Computed values

r2SCAN molecular dynamics predicts that the recoil ejection of TiO from the surface of initially bare TiN(100), then modified (N replaced by 2 O: 2.8 per nm²) (kick along the outward normal to the group TiO as a whole, which has 3 Ti-N and 2 Ti-O bonds to the surface and whose Ti lies 1.64 Å below the highest atom, 0.71 nm² cell at 0 K, one trajectory after a recoil of 6.981 eV) has a rise of the TiO (at 152.31 fs) of 3.51 Å.